DFT results

GGA-PBE run on PdNiSi2 (#11) (remark: without LO-TO splitting) finished: highest-frequency Γ mode without LO–TO splitting = 381 1/cm
EAM (force field) run on Fe2CoPt5Ni2 (#99) (remark: without LO-TO splitting) finished: highest-frequency Γ mode without LO–TO splitting = 242 1/cm
r²SCAN run on Mo2Te3S, 2D slab, biaxial in-plane strain ε = +2.4% (remark: without LO-TO splitting) finished: highest-frequency Γ mode without LO–TO splitting = 365 1/cm
GGA-PBEsol run on CsCl-type ZrRu, (001) biaxial strain, ε = -1.2% (remark: without LO-TO splitting) finished: highest-frequency Γ mode without LO–TO splitting = 197 1/cm
PET-MAD-S 1.6 (machine-learned potential) run on MoSe2, 2D slab, +1% uniaxial strain along the shortest lattice vector, other dimensions fixed (remark: without LO-TO splitting) finished: highest-frequency Γ mode without LO–TO splitting = 349 1/cm
MACE-MPA-0 (machine-learned potential) run on TiTaSi2 (#187), uniaxially strained by +2.4% along [001], zero transverse strain (remark: without LO-TO splitting) finished: highest-frequency Γ mode without LO–TO splitting = 230 1/cm
GFN1-xTB (tight binding) run on HfSi4C5 (#156) (remark: without LO-TO splitting) finished: highest-frequency Γ mode without LO–TO splitting = 852 1/cm
PET-OMat-S (machine-learned potential) run on RbNaPtI6 (#216) (remark: without LO-TO splitting) finished: highest-frequency Γ mode without LO–TO splitting = 175 1/cm